{"compound": "chalcopyrite BeSiAs2", "system": "(110)-oriented surface, slab thickness = 11.3 Å", "method": "PBEsol", "surface energy [J m⁻²]": 1.00}
{"compound": "Ga3Al2NP4", "space_group": "R3m", "method": "SevenNet-0 (machine-learned potential)", "polycrystalline shear modulus in the Voigt-Reuss-Hill approximation [GPa]": 31.32, "modulus of elasticity (Hill average) [GPa]": 83.62, "C11 [GPa]": 125.4, "C12 [GPa]": 69.50, "C13 [GPa]": 55.91, "C33 [GPa]": 147.1}
{"compound": "CdSnO3", "space_group": "Pnma", "system": "(001) surface, 5.6 Å film", "method": "PBE", "mean distance to the closest neighbouring atom [Å]": 2.075, "separation of the film's two opposite outermost atomic planes [Å]": 4.609, "shortest interatomic distance [Å]": 1.984}
{"compound": "Cu2Sb-type MnAlGe", "space_group": "P4/nmm", "system": "(100) surface, 5.8 Å film", "method": "LDA", "WF [eV]": 4.55}
{"compound": "GeSiCSn", "space_group": "R3m, rhombohedral", "system": "(11-20)-oriented surface, slab thickness = 3.7 Å", "method": "PBE", "ionisation energy [eV]": 4.89}
{"compound": "CsNa2BO3", "space_group": "Pmmn, orthorhombic", "system": "(100)-oriented surface, slab thickness = 11.7 Å", "method": "PBE", "mean distance to the closest neighbouring atom [Å]": 1.876, "separation of the film's two opposite outermost atomic planes [Å]": 10.57, "shortest interatomic distance [Å]": 1.379}
{"compound": "InSb-I", "system": "lead dopant on an indium site, substitution level 1/16", "method": "PBE", "unit cell dimension a [Å]": 6.667, "average distance from the impurity site to the 4 nearest atoms [Å]": 2.982, "ΔV/V (per-atom volumes) [%]": 1.253}
{"compound": "ordered Mg0.5Cd0.5Se0.5S0.5", "space_group": "Cm, monoclinic", "method": "PBEsol", "B_0 [GPa]": 54}